Calculated properties

When neutral Sn on the Si site (Sn_Si) in SnSiO4 in P-421m (24-site supercell) is calculated with DFT-PBE, the average outward breathing displacement of the defect's nearest neighbours is 0.177 Å and the maximum host-atom displacement is 0.229 Å.
When neutral Ge on the Si site (Ge_Si) (site 1 of 2) in GeSi5N8 in I-4 (28-site supercell) is calculated with DFT-PBEsol, the average outward breathing displacement of the defect's nearest neighbours is 0.087 Å and the maximum host-atom displacement is 0.092 Å.
When a neutral Cl-site vacancy (V_Cl) (3-fold site) in orthorhombic PbCl2 (24-site supercell) is calculated with DFT-PBEsol, the average outward breathing displacement of the defect's nearest neighbours is -0.103 Å and the maximum host-atom displacement is 0.714 Å.
We ran DFT-r2SCAN on neutral Hf on the Ba site (Hf_Ba) (site 2 of 2) in Pb2HfBa3O9 in P4/mmm (30-site supercell) and found that its average outward breathing displacement of the defect's nearest neighbours is -0.327 Å and its maximum host-atom displacement is 0.501 Å.
When neutral Mg on the Zn site (Mg_Zn) (site 2 of 2) in Zn4Cd3MgO8 in P3m1 (32-site supercell) is calculated with DFT-PBEsol, the average outward breathing displacement of the defect's nearest neighbours is -0.005 Å and the maximum host-atom displacement is 0.014 Å.
When a neutral Ti-on-Al antisite (next to 8 Al and 4 Ti) in TiAl2 in I41/amd (24-atom cell) is calculated with DFT-PBE, the average outward breathing displacement of the defect's nearest neighbours is 0.000 Å and the maximum host-atom displacement is 0.080 Å.
We ran DFT-r2SCAN on a neutral N-site vacancy (V_N) (site 3 of 4) in Sc3InN4 in Pmm2 (32-site supercell) and found that its average outward breathing displacement of the defect's nearest neighbours is -0.030 Å and its maximum host-atom displacement is 0.214 Å.
When a neutral Sc vacancy (site 2 of 4) in Sc4InAlN6 in Cm (36-atom cell) is calculated with DFT-PBEsol, the average outward breathing displacement of the defect's nearest neighbours is 0.123 Å and the maximum host-atom displacement is 0.150 Å.
We ran DFT-PBEsol on a neutral S-site vacancy (V_S) (site 2 of 2) in Al2PbS4 in Cccm (28-site supercell) and found that its average outward breathing displacement of the defect's nearest neighbours is -0.150 Å and its maximum host-atom displacement is 0.645 Å.
We ran DFT-r2SCAN on a neutral Pb-site vacancy (V_Pb) in Pb2SnSi3Ge6 in P31m (36-site supercell) and found that its average outward breathing displacement of the defect's nearest neighbours is -0.601 Å and its maximum host-atom displacement is 0.732 Å.
When a neutral Se-site vacancy (V_Se) in SnSSe in P21/m (24-atom supercell under +1.6% (100) biaxial strain ({0001} of the parent hexagonal lattice)) is calculated with PBE+D3(BJ), the average outward breathing displacement of the defect's nearest neighbours is 0.120 Å and the maximum host-atom displacement is 0.436 Å.
When a neutral Si-site vacancy (V_Si) (7-fold site) in Al8C3Si3 in P-1 (28-site supercell) is calculated with DFT-PBEsol, the average outward breathing displacement of the defect's nearest neighbours is -0.213 Å and the maximum host-atom displacement is 0.401 Å.